With rev-vdW-DF2, we obtain for an ordered monolayer of the thiol C7H8S (R-SH → RS* + H*, R = benzyl, H* on a surface anion) on bare rutile TiO2(110) (2.61 molecules per nm², 1 per cell) (remark: sensitive to the slab's thickness) a mean number of surface anchoring bonds of 1 per molecule and a S(molecule)–Ti(surface) bond length of 2.42 Å.